We ran r2SCAN on C-site Au in cubic HfC (Fm-3m, No. 225) and found that its net Bader charge of gold is -1.10 e, its Au site moment, m(Au) is 0 μB, its Ω_rel is 17.8 Å^3, its d_min(Au-Hf) is 2.57 Å and its d_min(Au-C) is 3.28 Å.